Simulation summary

diffusion of Si along the Σ11 (113)[1-10] symmetric tilt GB in fcc Al was studied in DFT (r2SCAN) (remark: this method missed its lab check), where its segregation energy from its most stable site in bulk Al (negative if bound) equals -0.16 eV.